Relaxed structures from a DFT study of these cases:
- triethylaluminium adsorbed on a full inhibitor layer of aniline (bound by aniline → C6H6N* + ½ H2; 2.7 per nm²) on bare W(110)
- the reaction [C6H5N]H* + AlEt3 → [C6H5N]AlEt2* + C2H6 (AlEt3 = triethylaluminium) at a full inhibitor layer of aniline (bound by aniline → C6H6N* + ½ H2; 2.7 per nm²) on bare W(110)
- the reaction AlEt3 → C6H14Al* + H* (by C-H scission; AlEt3 = triethylaluminium) at a full inhibitor layer of aniline (bound by aniline → C6H6N* + ½ H2; 2.7 per nm²) on bare W(110)
- the reaction AlEt3 → AlEt2* + Et* (AlEt3 = triethylaluminium) at a full inhibitor layer of aniline (bound by aniline → C6H6N* + ½ H2; 2.7 per nm²) on bare W(110)
- triethylaluminium adsorbed on a full inhibitor layer of aniline (bound by aniline → C6H6N* + ½ H2; 2.7 per nm²), less one molecule per cell, on bare W(110)
- the reaction AlEt3 → AlEt2* + Et* (AlEt3 = triethylaluminium) at a full inhibitor layer of aniline (bound by aniline → C6H6N* + ½ H2; 2.7 per nm²), less one molecule per cell, on bare W(110)

They can include metastable forms and reference structures, such as a clean host or a free molecule. Learned potentials proposed many of the starting structures, and made any amorphous part.

A slab (AlC30H39N4W84), relaxed in r2SCAN+rVV10 with the first 42 atoms held:
158
Lattice="12.9382 0 0 -5.9863 11.47 0 0 0 27.5" pbc="T T F"
W 3.862 0.273 6
W 11.586 0.819 6
W 6.373 1.365 6
W 1.159 1.912 6
W 8.883 2.458 6
W 3.669 3.004 6
W -1.545 3.55 6
W 6.179 4.096 6
W 0.965 4.643 6
W 8.69 5.189 6
W 3.476 5.735 6
W -1.738 6.281 6
W 5.986 6.827 6
W 0.772 7.374 6
W 8.497 7.92 6
W 3.283 8.466 6
W -1.931 9.012 6
W 5.793 9.558 6
W 0.579 10.104 6
W -4.635 10.651 6
W 3.09 11.197 6
W 0 0 8.235
W 7.724 0.546 8.235
W 2.51 1.092 8.235
W 10.235 1.639 8.235
W 5.021 2.185 8.235
W -0.193 2.731 8.235
W 7.531 3.277 8.235
W 2.317 3.823 8.235
W 10.042 4.37 8.235
W 4.828 4.916 8.235
W -0.386 5.462 8.235
W 7.338 6.008 8.235
W 2.124 6.554 8.235
W -3.09 7.101 8.235
W 4.635 7.647 8.235
W -0.579 8.193 8.235
W 7.145 8.739 8.235
W 1.931 9.285 8.235
W -3.283 9.832 8.235
W 4.441 10.378 8.235
W -0.772 10.924 8.235
W -1.55 3.558 10.445
W 0.766 7.401 10.433
W 3.284 8.457 10.448
W 0.591 10.112 10.435
W 3.102 11.175 10.445
W 3.883 0.294 10.462
W 11.587 0.844 10.461
W 6.358 1.352 10.473
W 1.156 1.916 10.526
W 8.886 2.456 10.479
W 3.655 3.005 10.52
W 6.191 4.064 10.452
W 0.97 4.644 10.495
W 8.701 5.195 10.461
W 3.465 5.74 10.491
W -1.752 6.283 10.464
W 5.989 6.82 10.46
W 8.489 7.92 10.477
W -1.934 9.016 10.458
W 5.8 9.558 10.515
W -4.635 10.656 10.493
W 10.262 1.711 12.579
W 7.558 3.307 12.586
W 4.886 4.813 12.647
W -0.386 5.508 12.562
W 7.299 6.033 12.643
W 2.077 6.558 12.649
W -0.603 8.19 12.606
W -3.288 9.777 12.598
W 4.39 10.426 12.601
W 7.804 0.562 12.698
W 2.608 1.043 12.694
W -0.183 2.778 12.685
W 10.033 4.401 12.7
W -3.063 7.124 12.673
W 4.614 7.649 12.711
W 7.07 8.74 12.697
W 1.919 9.272 12.693
W -0.723 10.896 12.66
W 12.776 0.022 12.826
W 5.089 2.122 12.894
W 2.267 3.889 12.86
N 2.644 5.56 14.407
N 9.923 5.754 14.437
N 1.009 3.04 14.46
C -3.833 10.946 14.538
C 4.018 5.975 14.568
C 0.114 9.513 14.577
C -5.202 10.326 14.568
C 6.192 0.541 14.69
C 0.986 1.631 14.664
C 7.647 0.488 14.846
C 2.248 0.924 14.79
C 4.962 4.897 14.798
C 6.374 5.231 14.771
C 6.818 6.602 14.845
C 5.791 7.66 14.832
C 1.552 9.399 14.839
C 2.298 10.638 14.759
C -0.578 10.789 14.799
N 5.503 1.782 14.865
H -0.659 4.732 14.941
H 9.006 5.695 14.863
C 4.385 7.341 14.882
H -0.47 8.629 14.898
H 7.767 9.278 14.887
C -0.264 1.02 15.024
H -3.083 10.349 15.067
H 3.326 10.613 15.13
C 6.595 11.086 15.063
H 7.039 4.469 15.173
H 11.844 1.645 15.332
H 0.696 3.567 15.272
H 2.091 5.604 15.259
H 8.12 1.266 15.434
H 4.62 4.046 15.36
C -2.111 6.188 15.44
H 3.69 7.998 15.388
H 6.045 8.57 15.36
H -1.469 10.825 15.419
H 2.955 1.295 15.529
H 7.686 6.804 15.467
H 1.892 8.602 15.492
H 5.739 10.595 15.508
C -0.863 5.585 15.594
H 9.989 2.98 15.699
H -3.425 7.716 16.192
H 2.878 3.541 16.271
C -2.467 7.221 16.319
Al 4.904 1.981 16.581
C -0.002 5.98 16.615
C 9.919 2.83 16.783
H 0.932 5.451 16.782
H 7.764 3.073 16.874
H 9.924 1.753 16.976
C 3.429 3.182 17.146
H 10.82 3.254 17.234
H 8.666 4.564 17.162
H 0.669 10.652 17.225
C 8.664 3.486 17.342
C -1.593 7.637 17.312
C -0.355 7.017 17.471
H 3.86 4.079 17.611
H 7.702 0.487 17.748
H 1.978 1.632 17.687
H -1.878 8.448 17.972
C 0.798 11.417 17.993
C 5.58 0.886 18.066
C 2.46 2.509 18.131
H 0.317 7.329 18.26
H 4.692 0.312 18.378
H 1.659 3.186 18.449
H 8.573 3.331 18.418
H 5.718 1.602 18.891
H 0.969 10.902 18.944
H 2.969 2.17 19.036

A slab (AlC28H33N4W84), relaxed in r2SCAN+rVV10 with the first 42 atoms held:
150
Lattice="12.9382 0 0 -5.9863 11.47 0 0 0 27.5" pbc="T T F"
W 3.862 0.273 6
W 11.586 0.819 6
W 6.373 1.365 6
W 1.159 1.912 6
W 8.883 2.458 6
W 3.669 3.004 6
W -1.545 3.55 6
W 6.179 4.096 6
W 0.965 4.643 6
W 8.69 5.189 6
W 3.476 5.735 6
W -1.738 6.281 6
W 5.986 6.827 6
W 0.772 7.374 6
W 8.497 7.92 6
W 3.283 8.466 6
W -1.931 9.012 6
W 5.793 9.558 6
W 0.579 10.104 6
W -4.635 10.651 6
W 3.09 11.197 6
W 0 0 8.235
W 7.724 0.546 8.235
W 2.51 1.092 8.235
W 10.235 1.639 8.235
W 5.021 2.185 8.235
W -0.193 2.731 8.235
W 7.531 3.277 8.235
W 2.317 3.823 8.235
W 10.042 4.37 8.235
W 4.828 4.916 8.235
W -0.386 5.462 8.235
W 7.338 6.008 8.235
W 2.124 6.554 8.235
W -3.09 7.101 8.235
W 4.635 7.647 8.235
W -0.579 8.193 8.235
W 7.145 8.739 8.235
W 1.931 9.285 8.235
W -3.283 9.832 8.235
W 4.441 10.378 8.235
W -0.772 10.924 8.235
W -1.55 3.554 10.442
W 0.765 7.404 10.433
W 0.589 10.11 10.432
W 3.104 11.173 10.441
W 3.883 0.292 10.458
W 11.588 0.843 10.459
W 6.358 1.353 10.469
W 1.157 1.917 10.526
W 8.888 2.456 10.475
W 3.655 3.008 10.513
W 6.192 4.066 10.452
W 0.968 4.646 10.493
W 8.698 5.195 10.465
W 3.465 5.743 10.492
W -1.753 6.283 10.467
W 5.988 6.819 10.464
W 8.489 7.92 10.482
W 3.284 8.455 10.45
W -1.936 9.018 10.465
W 5.801 9.557 10.516
W -4.634 10.657 10.495
W 10.266 1.711 12.578
W 7.562 3.31 12.592
W -0.392 5.507 12.551
W -0.608 8.193 12.616
W -3.287 9.781 12.607
W 4.396 10.424 12.601
W 7.816 0.554 12.678
W 2.613 1.048 12.681
W -0.178 2.778 12.685
W 10.023 4.394 12.698
W 4.876 4.82 12.652
W 7.291 6.032 12.651
W 2.065 6.562 12.66
W -3.057 7.12 12.691
W 4.611 7.649 12.717
W 7.079 8.741 12.698
W 1.919 9.269 12.689
W -0.715 10.903 12.666
W 12.779 0.019 12.825
W 5.095 2.131 12.852
W 2.271 3.9 12.855
N 2.622 5.582 14.426
N 9.931 5.738 14.431
N 1.036 3.076 14.454
C -3.81 10.987 14.544
C 3.998 5.996 14.569
C 0.107 9.565 14.583
C -5.175 10.354 14.582
C 6.258 0.582 14.671
C 1.015 1.677 14.695
C 6.353 5.223 14.748
C 2.328 10.62 14.731
C 7.71 0.486 14.83
C 2.272 0.964 14.797
N 5.631 1.861 14.787
C 4.928 4.896 14.792
C 5.793 7.657 14.85
C 1.546 9.405 14.83
C -0.552 10.859 14.81
H 9.014 5.634 14.854
C 6.812 6.593 14.854
C 4.384 7.355 14.897
H -0.49 8.694 14.905
H 7.797 9.312 14.918
C -0.239 1.056 15.015
H 7.03 4.465 15.136
H -3.046 10.394 15.056
H 3.36 10.57 15.095
C 6.619 11.118 15.059
H 0.682 3.649 15.214
H 11.858 1.672 15.313
H 2.075 5.593 15.287
H 8.214 1.255 15.399
H -1.295 3.998 15.421
H 4.499 4.089 15.395
H 3.696 8.022 15.399
H 6.059 8.572 15.362
H -1.438 10.935 15.43
H 3.04 1.355 15.451
C -2.082 5.966 15.498
H 7.683 6.777 15.48
H 1.863 8.604 15.49
H 5.768 10.63 15.517
H 8.722 3.435 15.949
C -1.217 4.958 15.92
H -2.769 7.961 15.857
C -2.082 7.184 16.182
Al 5.559 2.662 16.434
H 3.017 2.937 16.88
C 8.579 3.196 17.011
C -0.328 5.181 16.97
H 8.968 2.184 17.151
C -1.197 7.406 17.229
H 0.322 4.38 17.313
C 3.891 2.68 17.491
C 7.118 3.291 17.459
H 3.464 0.531 17.557
H 9.232 3.867 17.577
H 6.852 4.35 17.609
C -0.304 6.411 17.618
H -1.199 8.364 17.737
C 3.629 1.364 18.245
H 3.993 3.498 18.218
H 0.385 6.586 18.434
H 7.013 2.858 18.464
H 4.474 1.09 18.883
H 2.748 1.422 18.891

A slab (AlC24H33N3W84), relaxed in r2SCAN+rVV10 with the first 42 atoms held:
145
Lattice="12.9382 0 0 -5.9863 11.47 0 0 0 25" pbc="T T F"
W 3.862 0.273 6
W 11.586 0.819 6
W 6.373 1.365 6
W 1.159 1.912 6
W 8.883 2.458 6
W 3.669 3.004 6
W -1.545 3.55 6
W 6.179 4.096 6
W 0.965 4.643 6
W 8.69 5.189 6
W 3.476 5.735 6
W -1.738 6.281 6
W 5.986 6.827 6
W 0.772 7.374 6
W 8.497 7.92 6
W 3.283 8.466 6
W -1.931 9.012 6
W 5.793 9.558 6
W 0.579 10.104 6
W -4.635 10.651 6
W 3.09 11.197 6
W 0 0 8.235
W 7.724 0.546 8.235
W 2.51 1.092 8.235
W 10.235 1.639 8.235
W 5.021 2.185 8.235
W -0.193 2.731 8.235
W 7.531 3.277 8.235
W 2.317 3.823 8.235
W 10.042 4.37 8.235
W 4.828 4.916 8.235
W -0.386 5.462 8.235
W 7.338 6.008 8.235
W 2.124 6.554 8.235
W -3.09 7.101 8.235
W 4.635 7.647 8.235
W -0.579 8.193 8.235
W 7.145 8.739 8.235
W 1.931 9.285 8.235
W -3.283 9.832 8.235
W 4.441 10.378 8.235
W -0.772 10.924 8.235
W 3.874 0.276 10.438
W 3.288 8.448 10.442
W 0.591 10.104 10.429
W 3.118 11.165 10.419
W 11.594 0.842 10.462
W 6.358 1.362 10.457
W 1.15 1.922 10.526
W 8.892 2.465 10.481
W 3.637 3.011 10.479
W -1.547 3.571 10.476
W 6.205 4.082 10.465
W 0.958 4.648 10.51
W 8.692 5.181 10.479
W 3.459 5.743 10.479
W -1.759 6.281 10.493
W 5.997 6.815 10.46
W 0.752 7.391 10.455
W 8.488 7.917 10.472
W -1.922 9.029 10.47
W 5.808 9.55 10.51
W -4.628 10.662 10.491
W 7.856 0.527 12.581
W 10.274 1.675 12.585
W 4.847 4.859 12.622
W 2.08 6.566 12.649
W -3.127 7.164 12.629
W -0.608 8.25 12.637
W -3.275 9.836 12.616
W 4.415 10.398 12.583
W 2.645 1.06 12.712
W 5.03 2.153 12.651
W -0.192 2.771 12.692
W 7.49 3.261 12.689
W 9.992 4.351 12.749
W -0.44 5.532 12.682
W 7.331 6.001 12.704
W 4.64 7.621 12.719
W 7.112 8.73 12.677
W 1.935 9.239 12.672
W -0.68 10.936 12.701
W 12.818 0.02 12.815
W 2.272 3.893 12.832
N 6.274 2.126 14.362
N 1.033 3.021 14.431
N 2.665 5.573 14.409
C 6.631 0.73 14.536
C 1.059 1.614 14.646
H 9.238 3.521 14.628
C 4.042 5.966 14.571
C -5.03 10.302 14.593
C 2.507 10.559 14.646
C -3.678 10.969 14.59
C 8.057 0.488 14.735
C 0.146 9.783 14.703
C 2.346 0.96 14.826
C 4.948 4.86 14.802
H 0.425 5.43 14.787
C 5.859 7.603 14.843
C 1.579 9.465 14.828
C -0.353 11.159 14.829
C 6.365 5.169 14.851
Al -2.183 5.917 14.946
C 6.838 6.51 14.911
C 4.439 7.33 14.885
H 7.94 9.264 14.934
C -0.171 0.96 15.009
H 3.537 10.386 14.99
H -0.527 9.018 15.104
H -2.906 10.417 15.134
C 6.742 11.03 15.06
H 6.041 2.607 15.231
H 0.714 3.565 15.228
H 8.644 1.201 15.305
H 11.918 1.547 15.326
H 4.555 3.999 15.334
H 7.015 4.403 15.255
H 2.144 5.547 15.282
H 6.149 8.521 15.339
C 9.659 4.244 15.384
H 7.761 6.696 15.441
H 3.761 7.996 15.404
H 1.866 8.634 15.462
H 5.903 10.511 15.503
H -1.191 11.384 15.481
H 3.027 1.378 15.561
C -0.317 5.567 15.598
H -3.673 8.06 15.559
H 8.761 4.735 15.766
C -2.901 7.458 16.044
H -0.412 4.587 16.079
H 11.248 2.992 16.204
H 0.325 7.568 16.179
H -2.055 8.144 16.168
C 10.287 3.41 16.5
C 0.245 6.57 16.604
H 9.65 2.576 16.82
H 1.241 6.301 16.982
H 10.477 4.024 17.385
H 8.678 6.355 17.374
C -3.389 7.012 17.431
H -0.406 6.652 17.477
H -2.616 6.458 17.973
H -3.672 7.863 18.061

A slab (AlC24H33N3W84), relaxed in r2SCAN+rVV10 with the first 42 atoms held:
145
Lattice="12.9382 0 0 -5.9863 11.47 0 0 0 25" pbc="T T F"
W 3.862 0.273 6
W 11.586 0.819 6
W 6.373 1.365 6
W 1.159 1.912 6
W 8.883 2.458 6
W 3.669 3.004 6
W -1.545 3.55 6
W 6.179 4.096 6
W 0.965 4.643 6
W 8.69 5.189 6
W 3.476 5.735 6
W -1.738 6.281 6
W 5.986 6.827 6
W 0.772 7.374 6
W 8.497 7.92 6
W 3.283 8.466 6
W -1.931 9.012 6
W 5.793 9.558 6
W 0.579 10.104 6
W -4.635 10.651 6
W 3.09 11.197 6
W 0 0 8.235
W 7.724 0.546 8.235
W 2.51 1.092 8.235
W 10.235 1.639 8.235
W 5.021 2.185 8.235
W -0.193 2.731 8.235
W 7.531 3.277 8.235
W 2.317 3.823 8.235
W 10.042 4.37 8.235
W 4.828 4.916 8.235
W -0.386 5.462 8.235
W 7.338 6.008 8.235
W 2.124 6.554 8.235
W -3.09 7.101 8.235
W 4.635 7.647 8.235
W -0.579 8.193 8.235
W 7.145 8.739 8.235
W 1.931 9.285 8.235
W -3.283 9.832 8.235
W 4.441 10.378 8.235
W -0.772 10.924 8.235
W 3.874 0.275 10.438
W 3.288 8.449 10.444
W 0.592 10.104 10.43
W 3.117 11.164 10.419
W 11.594 0.841 10.462
W 6.358 1.363 10.457
W 1.15 1.922 10.526
W 8.892 2.465 10.481
W 3.637 3.011 10.48
W -1.547 3.571 10.476
W 6.205 4.082 10.465
W 0.958 4.649 10.51
W 8.692 5.181 10.478
W 3.459 5.744 10.479
W -1.759 6.28 10.493
W 5.997 6.816 10.46
W 0.752 7.392 10.456
W 8.488 7.916 10.472
W -1.922 9.028 10.469
W 5.808 9.55 10.51
W -4.629 10.662 10.491
W 7.856 0.527 12.579
W 10.275 1.675 12.585
W 4.847 4.859 12.622
W -3.127 7.164 12.629
W -0.61 8.25 12.637
W -3.276 9.835 12.616
W 4.415 10.398 12.582
W 2.646 1.059 12.712
W 5.029 2.153 12.651
W -0.192 2.772 12.691
W 7.49 3.261 12.688
W 9.992 4.351 12.749
W -0.439 5.531 12.682
W 7.33 6 12.704
W 2.08 6.567 12.651
W 4.64 7.621 12.72
W 7.112 8.73 12.676
W 1.934 9.239 12.676
W -0.68 10.936 12.7
W 12.821 0.022 12.814
W 2.272 3.893 12.832
N 6.275 2.127 14.361
N 1.034 3.017 14.43
N 2.666 5.574 14.41
C 6.635 0.732 14.536
C 1.062 1.61 14.645
H 9.235 3.521 14.623
C 4.042 5.967 14.57
C -5.024 10.299 14.594
C 2.511 10.562 14.649
C -3.672 10.966 14.593
C 8.061 0.491 14.733
C 0.152 9.784 14.707
C 2.349 0.957 14.828
C 4.949 4.86 14.802
H 0.426 5.42 14.79
C 5.86 7.603 14.843
C 1.585 9.469 14.835
C -0.348 11.161 14.829
C 6.365 5.169 14.852
Al -2.183 5.918 14.943
C 6.839 6.509 14.911
C 4.44 7.33 14.886
H 7.945 9.262 14.936
C -0.166 0.955 15.011
H 3.542 10.39 14.992
H -0.521 9.02 15.108
H -2.901 10.414 15.137
C 6.747 11.025 15.06
H 6.042 2.609 15.23
H 0.716 3.561 15.228
H 8.65 1.207 15.299
H 11.923 1.542 15.329
H 4.555 4 15.335
H 7.015 4.403 15.256
H 2.145 5.546 15.283
H 6.151 8.521 15.338
C 9.659 4.243 15.379
H 7.763 6.696 15.439
H 3.763 7.995 15.408
H 1.872 8.639 15.469
H 5.907 10.506 15.502
H -1.186 11.386 15.481
H 3.031 1.377 15.563
C -0.318 5.562 15.597
H -3.672 8.06 15.568
H 8.763 4.737 15.761
C -2.901 7.455 16.049
H -0.42 4.584 16.079
H 11.246 2.989 16.197
H 0.344 7.559 16.169
H -2.053 8.139 16.175
C 10.285 3.406 16.493
C 0.246 6.566 16.602
H 9.647 2.572 16.811
H 1.235 6.286 16.993
H 10.474 4.018 17.38
H 8.677 6.35 17.375
C -3.386 7.003 17.435
H -0.413 6.665 17.468
H -2.615 6.441 17.971
H -3.664 7.851 18.071

A slab (AlC24H33N3W84), relaxed in r2SCAN+rVV10 with the first 42 atoms held:
145
Lattice="12.9382 0 0 -5.9863 11.47 0 0 0 25" pbc="T T F"
W 3.862 0.273 6
W 11.586 0.819 6
W 6.373 1.365 6
W 1.159 1.912 6
W 8.883 2.458 6
W 3.669 3.004 6
W -1.545 3.55 6
W 6.179 4.096 6
W 0.965 4.643 6
W 8.69 5.189 6
W 3.476 5.735 6
W -1.738 6.281 6
W 5.986 6.827 6
W 0.772 7.374 6
W 8.497 7.92 6
W 3.283 8.466 6
W -1.931 9.012 6
W 5.793 9.558 6
W 0.579 10.104 6
W -4.635 10.651 6
W 3.09 11.197 6
W 0 0 8.235
W 7.724 0.546 8.235
W 2.51 1.092 8.235
W 10.235 1.639 8.235
W 5.021 2.185 8.235
W -0.193 2.731 8.235
W 7.531 3.277 8.235
W 2.317 3.823 8.235
W 10.042 4.37 8.235
W 4.828 4.916 8.235
W -0.386 5.462 8.235
W 7.338 6.008 8.235
W 2.124 6.554 8.235
W -3.09 7.101 8.235
W 4.635 7.647 8.235
W -0.579 8.193 8.235
W 7.145 8.739 8.235
W 1.931 9.285 8.235
W -3.283 9.832 8.235
W 4.441 10.378 8.235
W -0.772 10.924 8.235
W 3.873 0.272 10.436
W 0.754 7.402 10.435
W 3.285 8.451 10.443
W 0.589 10.105 10.435
W 3.122 11.182 10.436
W 11.595 0.833 10.458
W 6.359 1.359 10.466
W 1.151 1.915 10.52
W 8.887 2.468 10.496
W 3.644 3.012 10.478
W -1.559 3.552 10.461
W 6.204 4.081 10.468
W 0.974 4.643 10.472
W 8.689 5.183 10.47
W 3.462 5.745 10.479
W -1.761 6.284 10.475
W 5.996 6.817 10.467
W 8.489 7.909 10.489
W -1.925 9.028 10.473
W 5.807 9.552 10.517
W -4.63 10.654 10.497
W 7.852 0.524 12.636
W 10.255 1.694 12.644
W 4.846 4.86 12.637
W -0.43 5.511 12.577
W 2.048 6.568 12.649
W -3.277 9.82 12.608
W 4.407 10.423 12.599
W 2.64 1.057 12.697
W 5.022 2.152 12.658
W -0.143 2.772 12.657
W 7.494 3.264 12.687
W 7.325 5.989 12.711
W -3.119 7.118 12.673
W 4.621 7.627 12.71
W -0.617 8.209 12.66
W 7.089 8.731 12.696
W 1.93 9.245 12.653
W -0.687 10.917 12.697
W 12.803 0.009 12.829
W 2.279 3.907 12.831
W 10.06 4.344 12.759
N 6.176 2.064 14.397
N 1.047 3.065 14.431
N 2.618 5.578 14.398
C 6.527 0.66 14.552
C 1.082 1.659 14.646
H 10.22 1.99 14.646
C 3.989 5.99 14.575
C -5.059 10.334 14.608
C -3.706 10.996 14.557
C 10.174 3.137 14.69
C 0.066 9.715 14.665
C 2.415 10.489 14.691
C 7.946 0.409 14.783
C 2.359 0.983 14.815
C 4.909 4.894 14.813
C 5.776 7.66 14.846
C 1.495 9.385 14.815
C -0.448 11.082 14.829
C 6.319 5.23 14.862
Al -1.571 6.288 14.852
C 6.768 6.581 14.912
C 4.363 7.359 14.882
C -0.152 1.016 15.01
H -0.601 8.929 15.04
H 7.911 9.302 14.965
H 11.165 3.38 15.088
H 3.438 10.328 15.054
H -2.921 10.423 15.055
C 6.737 11.087 15.084
H 0.662 3.606 15.201
H 2.06 5.577 15.25
H -3.706 7.855 15.164
H 5.969 2.553 15.268
H 6.983 4.493 15.286
H 6.049 8.585 15.338
H 8.505 1.094 15.402
H 11.971 1.622 15.374
H 4.528 4.035 15.357
H 3.666 8.022 15.376
H 1.745 8.54 15.45
H 3.061 1.378 15.544
H 8.165 3.053 15.534
H 7.671 6.776 15.469
H 5.889 10.593 15.539
H -1.293 11.294 15.476
C 9.161 3.397 15.807
C -2.999 7.344 15.828
H 9.095 4.466 16.017
H 0.496 5.149 16.112
H 9.357 6.557 16.326
C -0.395 5.719 16.391
H -1.932 9.155 16.477
H 9.439 2.893 16.743
H 0.004 6.689 16.729
C -2.507 8.327 16.896
H -1.345 3.98 17.303
H -3.342 8.773 17.449
C -1.085 5.01 17.562
H -1.86 7.838 17.627
H -2.017 5.504 17.848
H -0.454 4.968 18.455

A slab (AlC24H33N3W84), relaxed in r2SCAN+rVV10 with the first 42 atoms held:
145
Lattice="12.9382 0 0 -5.9863 11.47 0 0 0 25" pbc="T T F"
W 3.862 0.273 6
W 11.586 0.819 6
W 6.373 1.365 6
W 1.159 1.912 6
W 8.883 2.458 6
W 3.669 3.004 6
W -1.545 3.55 6
W 6.179 4.096 6
W 0.965 4.643 6
W 8.69 5.189 6
W 3.476 5.735 6
W -1.738 6.281 6
W 5.986 6.827 6
W 0.772 7.374 6
W 8.497 7.92 6
W 3.283 8.466 6
W -1.931 9.012 6
W 5.793 9.558 6
W 0.579 10.104 6
W -4.635 10.651 6
W 3.09 11.197 6
W 0 0 8.235
W 7.724 0.546 8.235
W 2.51 1.092 8.235
W 10.235 1.639 8.235
W 5.021 2.185 8.235
W -0.193 2.731 8.235
W 7.531 3.277 8.235
W 2.317 3.823 8.235
W 10.042 4.37 8.235
W 4.828 4.916 8.235
W -0.386 5.462 8.235
W 7.338 6.008 8.235
W 2.124 6.554 8.235
W -3.09 7.101 8.235
W 4.635 7.647 8.235
W -0.579 8.193 8.235
W 7.145 8.739 8.235
W 1.931 9.285 8.235
W -3.283 9.832 8.235
W 4.441 10.378 8.235
W -0.772 10.924 8.235
W 3.875 0.272 10.439
W 0.754 7.397 10.444
W 3.286 8.451 10.445
W 0.592 10.105 10.436
W 3.124 11.181 10.435
W 11.597 0.834 10.46
W 6.36 1.36 10.464
W 1.152 1.918 10.525
W 8.889 2.464 10.495
W 3.64 3.013 10.478
W -1.555 3.558 10.472
W 6.202 4.08 10.469
W 0.963 4.651 10.497
W 8.684 5.182 10.455
W 3.461 5.746 10.481
W -1.756 6.279 10.474
W 5.995 6.816 10.462
W 8.479 7.917 10.461
W -1.921 9.029 10.47
W 5.803 9.554 10.515
W -4.628 10.655 10.494
W 7.861 0.524 12.63
W 10.253 1.696 12.643
W 4.85 4.861 12.632
W -0.427 5.52 12.637
W 2.074 6.567 12.647
W -3.12 7.119 12.615
W -3.275 9.808 12.621
W 4.411 10.418 12.595
W 2.65 1.046 12.704
W 5.024 2.153 12.659
W -0.14 2.766 12.661
W 7.485 3.261 12.689
W 10.023 4.353 12.745
W 7.341 5.993 12.706
W 4.636 7.628 12.714
W -0.639 8.225 12.661
W 7.112 8.717 12.684
W 1.922 9.235 12.662
W -0.681 10.928 12.7
W 12.819 0.014 12.817
W 2.289 3.899 12.836
N 6.211 2.083 14.387
N 1.068 3.019 14.434
N 2.674 5.577 14.401
C 6.556 0.678 14.551
C 1.111 1.608 14.632
H 10.268 2.018 14.642
C 4.047 5.986 14.569
C -5.01 10.295 14.602
C -3.656 10.958 14.581
C 10.211 3.164 14.669
C 0.082 9.734 14.681
C 2.435 10.501 14.678
C 7.974 0.423 14.778
C 2.391 0.947 14.825
C 4.97 4.894 14.814
C 5.835 7.654 14.849
C 1.511 9.4 14.824
C -0.424 11.106 14.831
H 0.356 5.245 14.931
C 6.381 5.229 14.882
Al -1.94 6.542 14.879
C 6.827 6.577 14.925
C 4.42 7.357 14.882
H 7.965 9.258 14.945
C -0.122 0.965 15.009
H -1.721 3.42 15.009
H 3.463 10.335 15.027
H -0.591 8.96 15.07
H -2.882 10.389 15.102
C 6.777 11.038 15.075
H 5.995 2.573 15.255
H 0.747 3.532 15.251
H 7.047 4.488 15.298
H 2.135 5.563 15.266
H 6.106 8.58 15.339
H 8.54 1.106 15.394
H 12.003 1.569 15.382
H 4.585 4.033 15.353
H 7.76 6.779 15.432
H 3.726 8.012 15.394
H 1.77 8.564 15.466
H 5.93 10.535 15.522
H -1.265 11.324 15.482
H 3.082 1.359 15.556
H 8.248 3.064 15.621
C -0.272 5.754 15.674
C 9.252 3.43 15.833
H 0.306 6.657 15.921
H 9.176 4.502 16.027
H -3.741 7.971 16.133
C -2.894 7.359 16.459
H -0.949 3.945 16.727
H 9.588 2.948 16.761
C -0.444 4.892 16.932
H -1.698 9.138 16.9
H -3.335 6.537 17.041
H 0.513 4.651 17.413
C -2.008 8.207 17.383
H -1.055 5.405 17.678
H -1.092 7.688 17.677
H -2.527 8.49 18.305
